Calculated properties

formula & case & theory & remark & result \\
\hline
reaction HCOOH* → COOH* + H* on Ru(10$\bar{1}$5) precovered with 1.2 DMBD per nm² & 1.69 nm² cell, dmbd: 2,3-dimethylbutadiene & r2SCAN+rVV10//rev-vdW-DF2 & the same calculation in rev-vdW-DF2 missed its lab check on clean surfaces' barriers; any barrier to entering the layer is left out & E$_{TS}$ − E(gas-phase reactant) -1.03 eV \\
the reaction MoHCp(CO)3* → MoHCp(CO)2* + CO* on Mo(110) precovered with 9.1 NH per nm² & 1.75 nm² cell & optB88-vdW//rev-vdW-DF2 & the same calculation in rev-vdW-DF2 missed its lab check on clean surfaces' barriers; the layer has a lower arrangement that the search missed & E$_{TS}$ − E(gas-phase reactant) -3.71 eV; transition-state energy relative to that on the clean surface, both referenced to the gas phase 1.50 eV \\